DFT (r2SCAN) gives PdPtLu2 (space group Fm-3m) (remark: without LO-TO splitting) a maximum zone-center phonon frequency (no LO-TO splitting) of 130 cm^-1.
HSE03 predicts that NbRh3In2 (space group P4/mmm) (remark: without LO-TO splitting) has a maximum zone-center phonon frequency (no LO-TO splitting) of 225 cm^-1.